Computed values

According to r2SCAN+D3(BJ), TiMo3S2Se6 (P3m1) (-4.5% equibiaxial strain in (0001)) has a DOS within ~0.4 eV of EF of 0.191 states/eV per atom, an E_strain of 61.91 meV atom⁻¹ and a direction-averaged in-plane stress σip (positive for tension) of -11.37 GPa.
According to HISS, HfTa2W3C6 (P4/mmm) (same cell size and shape as HfTa2Nb3C6) has a DOS within ~0.4 eV of EF of 0.310 states/eV per atom.
According to AM05, Ru2PdAl2 (Fmm2) has a DOS within ~0.4 eV of EF of 0.960 states/eV per atom.
At the SCAN+rVV10 level, Hf3Nb3Pd2 (Immm) shows a DOS within ~0.4 eV of EF of 0.836 states/eV per atom.
At the DFT-PBEsol level, BaSrAg2Ga6 (Amm2) shows a DOS within ~0.4 eV of EF of 0.389 states/eV per atom, a polycrystalline shear modulus in the Voigt-Reuss-Hill approximation of 27.72 GPa, an E_VRH of 71.89 GPa, a highest zone-center phonon frequency of the computed cell of 201.7 1/cm, an excess enthalpy over a mechanical mixture of I4mm BaAgGa3 and I4mm SrAgGa3 of 0.810 meV atom⁻¹ and a Poisson's ratio νH in the Hill approximation of 0.296.
At the DFT-r2SCAN level, NbPt (P4/mmm) shows a DOS within ~0.4 eV of EF of 0.585 states/eV per atom.
At the optB88-vdW level, LaFe2Si (C2/m) shows a DOS within ~0.4 eV of EF of 0.844 states/eV per atom, a spin polarization near the Fermi level of -11.01 % and a maximum spin magnetic moment on a single atom of 1.451 Bohr magnetons.
According to optPBE-vdW, Hf3ZrS2 (P-3m1) has a DOS within ~0.4 eV of EF of 0.344 states/eV per atom and an excess enthalpy over a mechanical mixture of P-3m1 Zr2S and P-3m1 Hf2S of 0.349 meV atom⁻¹.
According to r2SCAN+SOC, W4Nb (P-1) has a DOS within ~0.4 eV of EF of 0.382 states/eV per atom.
At the DFT (LDA) level, ZrNiB4 (Cmmm) shows a DOS within ~0.4 eV of EF of 0.302 states/eV per atom.
At the HSE12 level, LaIr (C2/m) shows a DOS within ~0.4 eV of EF of 0.521 states/eV per atom.
According to optB88-vdW, Co3RhAs4 (Pm) has a DOS within ~0.4 eV of EF of 0.631 states/eV per atom and an excess enthalpy over a mechanical mixture of Pnma RhAs and Pnma CoAs of 19.12 meV atom⁻¹.